Simulation summary

(101)-oriented DyCoGa5 surface (space group #123), Ga termination above Ga and CoGa / r2SCAN / vacuum work function 4.53 eV
(0001)-oriented ZrAgAl surface (space group #187), Zr termination above AgAl / r2SCAN / vacuum work function 2.81 eV
(101)-oriented ErZn2 surface (space group #74), 2 Zn termination above 2 Zn / r2SCAN / vacuum work function 3.74 eV
(111)-oriented Cu3Au-type VIr3 surface, VIr3 termination above VIr3 / r2SCAN / vacuum work function 5.41 eV
(001)-oriented CuGaGeTe4 surface (space group #82), Ga termination above 2 Te / r2SCAN+rVV10 / vacuum work function 4.56 eV
(101)-oriented BaIrSn3 surface (space group #107), half a layer of Ba termination above Sn and Sn / r2SCAN / vacuum work function 2.78 eV
(101)-oriented ScHfSb surface (space group #129), Sb termination above Hf / r2SCAN / vacuum work function 4.23 eV
(103)-oriented La7GaBi2N2 surface (space group #139), Bi termination above La, La, Ga and N / r2SCAN+rVV10 / vacuum work function 3.24 eV